First-principles data

Formula	Symmetry	Functional	Result
In3Al3P5As	P3m1	GFN1-xTB (tight binding)	Hill shear modulus 26.42 GPa; Young's modulus (Voigt–Reuss–Hill average) 70.02 GPa; elastic constant C11 103.0 GPa; elastic constant C12 49.46 GPa; elastic constant C13 41.27 GPa; elastic constant C33 131.6 GPa
LiInTe₂	Imma	PBEsol	ΔH_f -0.5 eV atom⁻¹
BaSi	Cmcm	PBE	DOS near E_F (about ±0.2 eV) 0.319 states/eV per atom; avg. Fermi velocity v_F 3.000 10⁵ m/s
VNiP2S6	C2	r2SCANh	maximum local spin moment 2.371 μ_B